HI/NiAl(100) (Al-terminated) / detailed balance with unit sticking on r2SCAN+rVV10//rev-vdW-DF2 (remark: the same calculation in rev-vdW-DF2 missed its lab check on binding energies; some starts fell apart, so it may be short-lived) / log10 of the desorption rate constant in s⁻¹ (200 °C) 11.4 / log10 of the desorption rate constant in s⁻¹ (300 °C) 11.8 / log10 of the desorption rate constant in s⁻¹ (400 °C) 12.1
Al(N(CH3)2)Cl2 adsorbed on Al/Cu-terminated η2-CuAl(001) (axes b < c < a) / detailed balance with unit sticking on optB88-vdW//rev-vdW-DF2 (remark: the same calculation in rev-vdW-DF2 missed its lab check on binding energies) / log10 of the desorption rate constant in s⁻¹ (200 °C) -10.1 / log10 of the desorption rate constant in s⁻¹ (300 °C) -5.1 / log10 of the desorption rate constant in s⁻¹ (400 °C) -1.7
AlH2(iPr-amd) adsorbed on Al-terminated Ni2Al3(10-11), iPr-amd: N,N'-diisopropylacetamidinate / detailed balance with unit sticking on optB88-vdW//rev-vdW-DF2 (remark: the same calculation in rev-vdW-DF2 missed its lab check on binding energies) / log10 of the desorption rate constant in s⁻¹ (200 °C) -2.8 / log10 of the desorption rate constant in s⁻¹ (300 °C) 1.3 / log10 of the desorption rate constant in s⁻¹ (400 °C) 4.2